First-principles data

p(2×2) asymmetric-dimer reconstruction of clean Si(100), surface Si atom (bonded to 3 Si, and to O of the adsorbate; 0.5 Å below the adsorbate-free surface's top heavy atom) beside intact adsorbed W(CO)6, surface coverage 0.85 nm⁻² | r2SCAN on r2SCAN+rVV10 geometries (remark: at best metastable, as a reacted form is lower) | Bader charge of Si (ground state): 0.41 e | Bader charge of Si (with the core hole, counting its charge): -0.51 e
amorphous SiO₂ with 4.1 OH groups/nm², Si atom (in Cl3Si2; bonded to 3 Cl and Si) of the adsorbed product of the step O-H* + (O)2Si(SiCl3)Cl* → (O)3Si(SiCl3)* + HCl (earlier: Si2Cl6 binds at O-H and loses Cl as HCl, then the grafted group loses Cl as HCl to another O-H; SiCl3 = trichlorosilyl), surface coverage 0.69 nm⁻² | r2SCAN on r2SCAN+rVV10 geometries (remark: one small patch, and a learned potential made the glass; the surface is metastable, as it has a lower form; the product may have lower forms) | Bader charge of Si (ground state): 2.10 e | Bader charge of Si (with the core hole, counting its charge): 1.37 e | adsorbate's gain of Bader electrons with the core hole (which overstates the charge transfer): 0.14
beta-silicon nitride (space group No. 176), H–H complex (Hᵢ–Hᵢ), charge 0, atom: Si with 4 N at 1.73 to 1.74 Å, 3.7 Å from the defect | r2SCAN | Bader charge of Si (ground state): 3.08 e | change in the Bader charge of Si (from the perfect crystal): 0.00 e
bare CoSi2(111), ending in a Si-Co-Si trilayer, surface Si atom (bonded to 3 Co and 3 Si, and to C of the adsorbate; level with the adsorbate-free surface's top heavy atom) beside reacted CF3 (split into CF2 (on Co and Si) and F (on Si)), coverage 0.91 per nm² | r2SCAN on r2SCAN+rVV10 geometries (remark: other products may be lower) | Bader charge of Si (ground state): 0.99 e | Bader charge of Si (with the core hole, counting its charge): 0.01 e
4H-SiC (space group P63mc), P on Si's site next to interstitial C, 4H polytype, charge -1, on the Si site with 4 C at 1.89 to 1.90 Å, atom: Si with 5 C at 1.84 to 2.08 Å, 2.1 Å from the defect | r2SCAN | Bader charge of Si (ground state): 2.78 e | change in the Bader charge of Si (from the perfect crystal): 0.05 e
bare NiSi(010), in the setting Pnma, whose b is the shortest axis, surface Si atom (bonded to 4 Ni and Si, and to O of the adsorbate; 0.1 Å above the adsorbate-free surface's top heavy atom) beside intact adsorbed acetic acid, coverage 0.89 per nm² | r2SCAN on r2SCAN+rVV10 geometries (remark: the thin slab distorts; the surface is metastable, as it has a lower form; at best metastable, as a reacted form is lower) | Bader charge of Si (ground state): 1.04 e | Bader charge of Si (with the core hole, counting its charge): 0.37 e
Mo(110) surface with a 1/2 ML (2×1) oxygen overlayer in threefold sites, Si atom (bonded to 2 H, and to 3 Mo of the surface) of intact adsorbed Si2H6, surface coverage 0.89 nm⁻² | r2SCAN on r2SCAN+rVV10 geometries (remark: partly dissociated, with a bond stretched by over 18%) | Bader charge of Si (ground state): 1.53 e | Bader charge of Si (with the core hole, counting its charge): 0.62 e | adsorbate's gain of Bader electrons with the core hole (which overstates the charge transfer): 1.23